Be2BO3H (space group R-3c), ε_biax = +3% in the (0001) plane | r2SCAN+rVV10 | average electron effective mass 1.46 mₑ
SiF4 (space group C2/c) | HSE06+D3 | average electron effective mass 0.64 mₑ
CdSc2SnO6 (cadmium scandium tin oxide) (space group R3), +0.5% axial strain in the [0001] direction | r2SCANh | calculated minimum direct energy gap 4.118 eV | median photon energy of the optical transitions 9.249 eV
MnFe3PdPt5 intermetallic (space group Pmm2) | PBEsol+DMFT (remark: not the ground state) | calculated E_g 0.00 eV
In5GaAlAs7 (indium gallium aluminum arsenide) (space group R3m) | r2SCAN | average volume per atom 21.7 A^3/atom
TiMnCrO6 (titanium manganese chromium oxide) (space group P312), [0001]–[1-100] shear strain: +1.2% | PBEsol+DMFT (remark: not the ground state) | highest long-lived on-site d-electron moment in the paramagnetic (PM) phase 2.864 Bohr magnetons | maximum equal-time d-shell moment 3.079 Bohr magnetons
Ag2MgTeSe4 (space group Imma), +1% biaxial strain parallel to (010), zero out-of-plane strain | r2SCAN (remark: doubtful: the k-mesh, or the interpolation on it, may be too coarse) | DOS within ~0.4 eV of E_F 0.286 states/eV per atom
GeTe (space group Pmma) | LDA | DOS within ~0.2 eV of E_F 0.251 states/eV per atom | average v_F 4.045 10⁵ m/s